Calculated properties

With HSE06, we obtain for the (11-20) surface of Hf4SbAsP2 (space group P-6m2) (9.3 Å film) a calculated VBM–CBM gap of 0.0 eV.
With PBEsol, we obtain for a (100) film of Rb2CdF2Cl2 (about 9 Å thick (on the ordered crystal's own axes), with Cu for the outermost Cd) (remark: doubtful) a work function of 5.3 eV.